Calculated properties

## tetragonal NbAs [I4₁md], biaxial ε∥ = +2%, (110) plane
PBEsol+DMFT results
long-time d-shell moment in the paramagnet (maximum over sites): 0.037 μ_B
largest unscreened (instantaneous) d-shell local moment: 1.737 μ_B
quasiparticle mass renormalisation: 1.098

## rhombohedral YMn₂Cd [R3m]
DFT-PBEsol results
remark: doubtful
bulk modulus: 53 GPa

## cubic NiCu [Pm3̄m]
DFT-r2SCAN results
ρ_calc: 9.299 g/cm³
nearest-neighbor distance averaged over all atoms: 2.420 Å
cell parameter a: 2.795 Å
Ni-site bond length averaged over the 8 nearest neighbours: 2.420 Å

## hexagonal TiAlSi [P6̄2m]
r2SCAN+SOC results
N(E) within ~0.2 eV of EF: 0.776 states/eV per atom

## orthorhombic ordered BeTe₀.₇₅Se₀.₂₅ [Amm2], ε_biax = +3% in the (010) plane, all other strains zero
HISS results
computed smallest direct gap: 2.826 eV
energy relative to the unstrained structure: 17.16 meV per atom
average in-plane stress (tensile positive): 3.940 GPa

## cubic IrAsS [P2₁3], at the lattice parameters of IrSbS
r2SCAN+D3(BJ) results
computed smallest direct gap: 2.006 eV

## monoclinic FeNi₂Te₄ [C2/m], ε_biax = +3% in the (001) plane, all other strains zero
PBEsol+SOC results
magnetization M: 0.3 μ_B/atom

## CaMgGe [F-43m]
DFT-r2SCAN results
remark: without LO-TO splitting
highest-frequency Γ mode without LO–TO splitting: 229 cm^-1

## orthorhombic MoNi [Pmma]
optB88-vdW results
atomic volume: 13 Å^3/atom

## orthorhombic BeCdSeTe [Pmm2]
DFT-PBEsol results
remark: doubtful
orientationally averaged electronic relative permittivity εr,∞: 7.932
static refractive index n(0) averaged over directions: 2.816

## rhombohedral Cd₇S₂Se₂Te₃ [R3m]
Stillinger-Weber (force field) results
stiffness matrix element C44: 24.76 GPa
ν (Hill average): 0.274
vL (polycrystal): 3.849 km/s
polycrystalline transverse sound velocity: 2.148 km/s
Debye temperature from elastic wave velocities: 230.8 K

## orthorhombic Hf₂ZnGa₅ [Cmmm]
DFT-r2SCAN results
remark: doubtful: the cell and its end members may not have kept one structure
ΔE_mix vs. I4/mmm HfGa₃ and I4/mmm HfZn₃: 20.32 meV per atom

## orthorhombic Nb₄VZn [Amm2]
OFR2 results
remark: doubtful: it includes the strain energy of another functional's geometry
ΔE_mix vs. Cmmm V₅Zn and Cmmm Nb₅Zn: 23.27 meV per atom

## rhombohedral Rb₃NbSeTe₃ [R3m], biaxial ε∥ = -1.2%, (0001) plane
B1WC results
computed band gap: 2.0 eV

## trigonal Ta₂V₂CN [P3̄m1]
DFT-PBEsol results
E_form: -0.8 eV per atom

## MoPt [P21/m]
DFT-PBEsol results
electron-phonon coupling parameter: 0.743
electron mean free path at room temperature: 3.422 nm

## trigonal Sb₂Se₃ [P3̄m1]
HSE06+D3(BJ) results
computed smallest direct gap: 0.241 eV
lab value: Sb2Se3 (Pnma): smallest direct gap 1.22 eV

## orthorhombic Al₂Ga₄PAs₅ [Pmm2]
DFT-r2SCAN results
atomic volume: 22 Å^3/atom

## trigonal ordered SnS₀.₅Se₁.₂₅Te₀.₂₅ [P3m1]
rVV10 results
bulk modulus: 33 GPa

## Zr2GaC [R-3m]
PET-MAD-S 1.6 (machine-learned potential) results
stiffness matrix element C44: 68.14 GPa
ν (Hill average): 0.234
vL (polycrystal): 6.060 km/s
polycrystalline transverse sound velocity: 3.573 km/s
Debye temperature from elastic wave velocities: 458.1 K

## tetragonal Ba₂In [I4/mcm]
DFT-HSE06 results
E_form: -0.3 eV per atom

## tetragonal ordered CdS₀.₅Se₀.₅ [P4̄m2], biaxial ε∥ = +1.5%, (110) plane
DFT-r2SCAN results
atomic volume: 27 Å^3/atom

## trigonal CoNi₃Pt₂ [P3m1]
TASK results
magnetization M: 0.8 μ_B/atom

## rhombohedral CoI₃ [R3̄], 6 GPa
rVV10 results
atomic volume: 27 Å^3/atom

## B2CS [I-42d]
DFT-PBEsol results
remark: without LO-TO splitting
highest-frequency Γ mode without LO–TO splitting: 1022 cm^-1

## monoclinic NiPtPd₈Bi₂ [C2/m], 4.5 GPa
DFT-r2SCAN results
cell parameter a: 9.264 Å
b lattice parameter: 8.472 Å
c lattice constant: 4.871 Å
ρ_calc: 13.46 g/cm³
nearest-neighbor distance averaged over all atoms: 2.762 Å
min. Ni–1NN distance: 2.756 Å

## orthorhombic Ru₇Cu [Cmm2]
DFT-r2SCAN results
intrinsic resistivity at 300 K: 36 μΩ-cm

## orthorhombic NiPSe [Pmn2₁]
DFT-PBEsol results
atomic volume: 15 Å^3/atom

## monoclinic Rb₂InScS₄ [P2/m]
DFT-r2SCAN results
remark: without LO-TO splitting
highest-frequency Γ mode without LO–TO splitting: 304 cm^-1

## Ca3Tl3SeS2Cl3 [Cm], +1% uniaxial strain along [100]
DFT-r2SCAN results
computed smallest direct gap: 3.128 eV

## monoclinic BaHBr₂ [P2/m]
DFT-r2SCAN results
remark: doubtful
orientationally averaged effective hole mass (harmonic average): 0.982 m₀

## trigonal Lu₂PdAl₆ [P3̄m1]
DFT (LDA) results
computed band gap: 0.0 eV